[DFT-LDA] NiO2 (Fm-3m): formation energy = -0.56 eV/atom